Computed values

first intermediate in the aqueous cleavage of the Si-O bond of SiF3-OPO(OH)2 (a cluster model of phosphosilicate glass) by HF2⁻, 3 further explicit waters, etchant at 1 mol/L, associative path; at this point: adduct | ωB97M-V/SMD//B3LYP-D4 | Si-O Wiberg bond order (bond to the leaving group) 0.66 | intrinsic atomic orbital charge on the central Si 2.05 e | intrinsic atomic orbital charge on the leaving O -0.99 e
third transition state in the aqueous cleavage of the Si-O bond of Si(OH)3-OB(OH)2 (a cluster model of borosilicate glass) by water, 3 further explicit waters, in pure water, associative path; at this point: Si-O breaks and H transfer | ωB97M-V/SMD//B3LYP-D4 | Si-O Wiberg bond order (bond to the leaving group) 0.40 | intrinsic atomic orbital charge on the central Si 1.88 e | intrinsic atomic orbital charge on the leaving O -0.77 e
second intermediate in Si–O bond cleavage of Si(OH)3-OSi(OSiH3)3 (SiO2 cluster model) by HF in water, 3 further explicit waters, etchant at 1 mol/L, associative path; at this point: adduct | ωB97M-V/SMD//B3LYP-D4 | Si-O Wiberg bond order (bond to the leaving group) 0.64 | intrinsic atomic orbital charge on the central Si 1.91 e | intrinsic atomic orbital charge on the leaving O -1.01 e | Si-F Wiberg bond order (new bond) 0.46
first transition state in the aqueous cleavage of the Si-O bond of Si(OH)3-OSiH3 (a cluster model of SiO2) by HO2⁻ (keeping its O-O bond), 3 further explicit waters, etchant at 1 mol/L, associative path; at this point: Si-O forms | ωB97M-V/SMD//B3LYP-D4 | Si-O Wiberg bond order (bond to the leaving group) 0.62 | intrinsic atomic orbital charge on the central Si 1.87 e | intrinsic atomic orbital charge on the leaving O -1.04 e | Si-O Wiberg bond order (forming bond) 0.25
intermediate state in Si-O bond cleavage by F⁻(aq) in SiO2 modeled as the cluster Si(OH)3-OSi(OH)3, no further explicit waters, etchant at 1 mol/L, associative path; at this point: adduct | ωB97M-V/SMD//B3LYP-D4 | Si-O Wiberg bond order (bond to the leaving group) 0.53 | intrinsic atomic orbital charge on the central Si 1.91 e | intrinsic atomic orbital charge on the leaving O -1.06 e | Si-F Wiberg bond order (new bond) 0.47
the second intermediate in the aqueous cleavage of the Si-O bond of SiF3-OSi(OH)F2 (a cluster model of SiO2) by H3PO4, 3 further explicit waters, etchant at 1 mol/L, associative path; at this point: adduct | ωB97M-V/SMD//B3LYP-D4 | Si-O Wiberg bond order (bond to the leaving group) 0.55 | intrinsic atomic orbital charge on the central Si 1.96 e | intrinsic atomic orbital charge on the leaving O -1.03 e
intermediate in the aqueous cleavage of the Si-O bond of Si(OCH3)2(CH2OC(O)(CH2CH2CH3))-OCH3 by OH⁻, 3 further explicit waters, etchant at 1 mol/L, associative path; at this point: adduct | ωB97M-V/SMD//B3LYP-D4 | Si-O Wiberg bond order (bond to the leaving group) 0.54 | intrinsic atomic orbital charge on the central Si 1.73 e | intrinsic atomic orbital charge on the leaving O -0.74 e
first transition state in the aqueous cleavage of the Si-O bond of Si(OH)3-OSi(OH)3 (a cluster model of SiO2) by water (helped by NH4⁺), 3 further explicit waters, etchant at 1 mol/L, associative path; at this point: Si-O forms | ωB97M-V/SMD//B3LYP-D4 | Si-O Wiberg bond order (bond to the leaving group) 0.69 | intrinsic atomic orbital charge on the central Si 1.90 e | intrinsic atomic orbital charge on the leaving O -1.02 e | Si-O Wiberg bond order (forming bond) 0.27